Within LAK on r2SCAN geometries, an O atom (bonded to 3 In; 3.63 Å from the defect) at an O vacancy (charge 0; the missing O was bonded to 3 In and 1 Ga; nearest metals In at 1.6 Å, In at 2.2 Å, In at 2.5 Å, Ga at 2.6 Å and Zn at 3.4 Å) in low-density non-crystalline InGaZnO4 (mass density 4.75 g/cm³) (remark: such values missed their lab check; a learned potential made the glass) is found to have a quadrupole coupling C_Q of ¹⁷O of 3.73 MHz.
rhombohedral GaCu2Sr (space group R-3m, no. 166) was studied in GGA-PBEsol, where its lattice constant a (hexagonal axes) equals 4.214 Å and its lattice constant c (hexagonal axes) equals 15.807 Å.
2H-WS2 (P63/mmc) with Nb on 12.5% of the W sites (2.3×10²¹ cm⁻³) (bulk layered crystal, periodic array of neutral dopants, at the undoped r2SCAN+rVV10 lattice, no spin-orbit coupling) was studied in HSE06 on r2SCAN+rVV10 geometries (remark: this method missed its lab check), where its calculated change in the band gap (undoped host with as many holes in jellium) equals -0.065 eV, its optical effective mass (undoped host with as many holes in jellium) equals 0.759 m_e and its unscreened plasma energy (undoped host with as many holes in jellium) equals 2.04 eV.
The reaction O-H* + Ru(tmm)(CO)3 → O-Ru(CO)3(tmm·H)* (Ru(tmm)(CO)3 = tricarbonyl(trimethylenemethane)ruthenium) on non-crystalline SiO2 with 4.1 surface OH groups per square nanometer (lateral cell area 1.45 nm², under 10 Pa of gas) was studied in transition-state theory on HSE06-D3(BJ)//r2SCAN+rVV10 (remark: r2SCAN+rVV10 missed its lab check on sticking probabilities; one patch of a glass that a learned potential made; the reference surface relaxed to a lower form; the slab has a lower form), where its Arrhenius activation energy of the reaction from the adsorbed state (250 °C) equals 0.94 eV, its log10 of the rate constant of the reaction from the adsorbed state in s⁻¹ (250 °C) equals 3.0, its log10 of the reverse rate constant in s⁻¹ (250 °C) equals 2.3 and its log10 of the forward rate per site in s⁻¹, ignoring the reverse reaction (250 °C) equals -2.6.
An O atom (neighbours Ga at 1.92 Å (which has 3 O), Zn at 1.95 Å (4 O), In at 2.06 Å (4 O), In at 2.31 Å (5 O); 2.47 Å from the defect) at an O vacancy (charge +1; the missing O was bonded to 2 In, 1 Ga and 1 Zn; nearest metals Ga at 1.6 Å, In at 2.2 Å, In at 2.3 Å, Zn at 2.6 Å and Ga at 3.2 Å) in amorphous mixed oxide of indium, gallium and zinc in the atomic proportions 3:1:1 was studied in LAK on r2SCAN geometries (remark: a learned potential made the glass; the structure isn't a minimum in HSE06; it may ionize in a larger cell; this form is never the stable one in HSE06), where its net s spin on the atom (in its PAW sphere) equals 0.009 electrons and its net p spin on the atom (in its PAW sphere) equals 0.063 electrons.
Within optB88-vdW//rev-vdW-DF2, Ti(cyclo[CCHCHCHCH])Cl3 adsorbed on Si-terminated C54-TiSi2(111) (remark: the same calculation in rev-vdW-DF2 missed its lab check) is found to have a formation energy (against Ti(s), CH4(g), HCl(g) and H2(g)) of 0.30 eV.
a free-standing (011) film of 5 cation layers cut from polar orthorhombic (Pmn21) HfO2 (indexed on a 3.4 × 5.1 × 3.8 Å cell, with 1 × (F⁻ added on the positive face and O replaced by F on the negative face) per 43 Å² cell) was studied in r2SCAN+rVV10 (remark: not checked against measurements; it may have no barrier to the lower form; only metastable), where its mean bond length of F bound to 2 cations (at the polarization's negative face) equals 2.12 Å, its mean Bader charge of F bound to 2 cations (at the polarization's negative face) equals -0.76 e, its mean bond length of O bound to 2 cations (at the polarization's negative face) equals 1.97 Å, its mean Bader charge of O bound to 2 cations (at the polarization's negative face) equals -1.23 e, its mean bond length of O bound to 3 cations (at the polarization's negative face) equals 2.13 Å and its mean Bader charge of O bound to 3 cations (at the polarization's negative face) equals -1.32 e.
the gas-phase dissociation Ru(acac)(CO) → Ru(CO) + acac (acac: acetylacetonato) was studied in PBE0-D3(BJ)//ωB97X-D3(BJ) (remark: not checked against measurements), where its bond dissociation energy at 0 K equals 3.76 eV.
Within r²SCAN, an O atom (bonded to 1 Ga and 2 Zn; 2.92 Å from the defect) at an O vacancy holding one H (charge +1; as H on metal; the missing O was bonded to 1 Ga and 3 Zn; nearest metals Zn at 1.8 Å, Zn at 1.9 Å, Zn at 2.3 Å, Ga at 2.8 Å and Zn at 3.3 Å) in amorphous mixed oxide of indium, gallium and zinc in the atomic proportions 1:3:6 (remark: not checked against measurements; a learned potential made the glass; without the cell's charged background, about 0.2 eV higher per unit of positive charge; with the core hole its sign may differ) is found to have an initial-state O 1s binding-energy shift (relative to its element's mean in the defect-free film) of 0.07 eV and an initial-state O 1s binding-energy shift (relative to the same atom without the defect) of 0.26 eV.
substitutional F on the O site in the W(001)/orthorhombic Hf0.5Zr0.5O2/W(001) stack (2.1 Å from the terminating plane of the electrode at interface 1, local bonding 2 Hf + 1 W, density per area 7.5×10¹³ cm⁻²) was studied in HSE (remark: one site in one model; only its sign was checked against measurements), where its shift of the electron barrier (positive if the effective work function rises) equals -0.09 eV.
interstitial H near the interface of amorphous Al2O3 on β-Ga2O3(-201) (0.0 Å into the β-Ga2O3 from interface 2, bonded to 1 O at charge +1, bonded to 1 Ga at charge -1) was studied in HISS (remark: one site in one model; shallow levels aren't counted; its depth differs with its charge), where its stable charge with the Fermi level at the VBM of β-Ga2O3 equals 1 e and its stable charge with the Fermi level at the CBM of β-Ga2O3 equals -1 e.
The reaction aniline → NHPh* + H* (by N-H scission, opening one of the surface's Si-Si bonds) on Si(100)-(2×1):H with one H per dimer atom (lateral cell area 1.18 nm², under 10 Pa of gas) was studied in transition-state theory on r2SCAN+rVV10 (remark: this method missed its lab check on sticking probabilities; the product can fall back, so it assumes a further step that takes 1 s; the saddle covers only part of the step), where its log10 of the net rate per site in s⁻¹, ignoring competing reactions (150 °C) equals -10.2, its log10 of the net rate per site in s⁻¹, ignoring competing reactions (250 °C) equals -8.5, its log10 of the net rate per site in s⁻¹, ignoring competing reactions (350 °C) equals -8.4 and its log10 of the net rate per site in s⁻¹, ignoring competing reactions (450 °C) equals -9.0.